{"formula": "amorphous In-Ga-Zn oxide (In:Ga:Zn = 1:3:2)", "case": "O atom (bonded to 2 Ga and 2 Zn; 3.33 Å from the defect) at interstitial H (charge -1; as a hydroxyl; nearest metals Ga at 2.4 Å, Zn at 2.5 Å, In at 2.6 Å, Zn at 2.8 Å and Zn at 2.8 Å)", "xc": "LAK on r²SCAN geometries", "remark": "such values missed their lab check; a learned potential made the glass; metals trap two of the electrons, and in HSE06 such forms are almost never as stable as charge +1", "¹⁷O quadrupole coupling constant (C_Q) [MHz]": -2.98}
{"formula": "wurtzite gallium nitride", "sg": "P6₃mc", "case": "Si atom occupying a Ga lattice site paired with a Ca atom occupying a Ga lattice site (Si_Ga–Ca_Ga), charge 0, C1 symmetry, local vibrational mode: the highest of 9, mainly a stretch of N-Si", "xc": "DFT (r2SCAN)", "Δω_harm (²⁸Si→³⁰Si at defect Si) [cm^-1]": -6.5, "Δω_harm (¹⁴N → ¹⁵N at an N site 1.72 Å from the defect Si) [cm^-1]": -21.0}
{"formula": "Si dangling bond with three Si back-bonds in the near-interface region of Si(001) covered by HfSiO₄", "case": "0.5 Å into the Si from interface 2, the lower (001) face of Si against HfSiO4, total charge 0, reaction: Si-Cl + H2O → Si-OH + HCl", "xc": "HISS", "remark": "one path at one site in one model; more than one step, with one saddle converged; not checked against measurements", "transition-state energy relative to the isolated neutral passivated site and gas-phase H₂O [eV]": 0.93}
{"formula": "Ge dangling bond with three Ge back-bonds in the presence of added F, near the nitrided GeO₂/Ge(001) interface", "case": "in the germanium, 0.9 Å away from interface 2", "xc": "HISS", "remark": "one site in one model; one charge is only metastable; a lower structure may be missing; the defect moves or rebonds away from this site; the same calculation in HSE06 missed its lab check", "thermodynamic charge-state transition energy (0/-1) from the top of the germanium valence band [eV]": 3.46}